Formula; System; Method; Remark; d_Si-Ge (new bond, product state) [Å]
Si0.5Ge0.5(100), with OH on each dimer's Si and H on its Ge, on alternate sides of the row; reaction Ge-H* + SiMe3(NMe2) → Ge-SiMe3* + HNMe2 (SiMe3(NMe2) = (dimethylamino)trimethylsilane), supercell area of 1.22 nm²; r2SCAN+rVV10; one random arrangement of the alloy; 2.41